Q: What does GGA-PBEsol give for tetragonal MoTaO4 (I4_1md, tetragonal) (remark: without LO-TO splitting)?
A: The highest zone-center phonon frequency is 752 cm⁻¹.